AsSnTe3, phosphorus at the arsenic position in a sheet, 1 in every 7 substituted | hybrid DFT (HSE06) (remark: doubtful: the cells may differ in a second way, such as a distortion that only some of them made, so their differences needn't come from the stated change) | substitution energy 0.20 eV
chalcopyrite cadmium germanium arsenide (I-42d), gallium at the cadmium position, 1 in every 8 substituted | DFT (r2SCAN) | substitution energy 0.39 eV
SrPt3 (C2/m), Ag substituting for Pt (site 2 of 3), 1 in 27 | hybrid DFT (HSE06) (remark: doubtful: it includes the strain energy of another functional's geometry) | substitution energy 0.19 eV
A15 GeMo3 (Pm-3n), zinc at the molybdenum position, 1 in every 24 substituted | DFT (r2SCAN) | substitution energy 1.57 eV
InMn2O6Sc (R3), gallium at the indium position, 1 in every 4 substituted | r²SCAN+rVV10 | substitution energy -0.21 eV
La3Sb5Ti (P63/mcm), arsenic at the antimony position (8-fold site), 1 in every 20 substituted | r²SCAN+SOC (remark: doubtful: it includes the strain energy of another functional's geometry) | substitution energy -0.14 eV
Hg5O4Br2 (Ibam), Zn substituting for Hg (site 1 of 3), 1 in 20 | hybrid DFT (HSE06) | substitution energy -2.23 eV
BiCu3Se4 (I-42m), tin at the bismuth position, 1 in every 4 substituted | hybrid DFT (HSE06) | substitution energy -1.03 eV
stannite CdCu2GeTe4, arsenic at the tellurium position, 1 in every 16 substituted | optB86b-vdW (remark: doubtful: it includes the strain energy of another functional's geometry) | substitution energy 0.53 eV
Sc4InGaN2 (P-6m2), S substituting for N, 1 in 8 | hybrid DFT (HSE06) | substitution energy 0.68 eV
Co3Si2 (P-3m1), Sb substituting for Si, 1 in 12 | optB86b-vdW (remark: doubtful: it includes the strain energy of another functional's geometry) | substitution energy 2.27 eV
Ca2MgPd3Sb4 (P-4m2), cadmium at the calcium position, 1 in every 8 substituted | PET-OMat-S (machine-learned potential) | substitution energy 2.64 eV
AlAu (Cmcm), gallium at the aluminum position, 1 in every 12 substituted | DFT (r2SCAN) | substitution energy 0.46 eV
SiC (silicon carbide) (P3m1), ruthenium at the silicon position (site 5 of 5), 1 in every 20 substituted | DFT (r2SCAN) (remark: doubtful) | substitution energy 3.99 eV
CuGaGeZr (P4/nmm), zinc at the copper position, 1 in every 8 substituted | DFT (PBEsol) | substitution energy 0.00 eV
La2PtSe (R-3m), chlorine at the selenium position, 1 in every 7 substituted | DFT (PBEsol) | substitution energy 0.13 eV